Simulation summary

r2SCAN on HSE06 geometries gives the Lu-Sc pair (Lu(Hf)–Sc(Hf)) in monoclinic HfO2 [P21/c] (charge -1, spin 1/2, about C1 symmetry, nucleus: Sc with 7 O at 2.06 to 2.25 Å, part of the defect, 2.1 Å from the atom with the most spin) (remark: not checked against measurements; this charge is never the stable one; the sign means little, as η is near 1) a quadrupole coupling eQVzz/h of ⁴⁵Sc of -6.01 MHz.
PBEsol on HSE06 geometries gives the Sc-C pair (Sc(Si)–C(i)) in 4H-SiC (4H polytype, charge -2, spin 1/2, on the quasi-cubic site of Si, about Cs symmetry, nucleus: Sc with 5 C at 2.09 to 2.17 Å, part of the defect, 2.09 Å from the atom with the most spin) (remark: not checked against measurements; the sign means little, as η is near 1) a quadrupole coupling eQVzz/h of ⁴⁵Sc of 20.9 MHz.